| crystal | system | method | remark | result |
|---|---|---|---|---|
| amorphous 1:4:1 indium-gallium-zinc oxide | Zn atom (bonded to 4 O; 3.73 Å from the defect) at an O vacancy (charge 0; the missing O was bonded to 3 Ga; nearest metals Ga at 1.2 Å, Ga at 1.7 Å, Ga at 3.0 Å, Zn at 3.1 Å and Ga at 3.5 Å) | r2SCAN | such values missed their lab check; a learned potential made the glass | quadrupole coupling C_Q of ⁶⁷Zn 19.0 MHz; field-gradient asymmetry η 0.69 |
| gallium zinc oxide (amorphous, 5 Ga per 1 Zn) | Zn atom (bonded to 4 O; 3.73 Å from the defect) at an O vacancy (charge +2; the missing O was bonded to 3 Ga and 1 Zn; nearest metals Ga at 1.9 Å, Ga at 2.3 Å, Zn at 2.5 Å, Ga at 2.8 Å and Ga at 3.0 Å) | LAK on r²SCAN geometries | such values missed their lab check; a learned potential made the glass; includes a lasting rearrangement of the glass; the sign means little, as η is near 1 | quadrupole coupling C_Q of ⁶⁷Zn 11.1 MHz |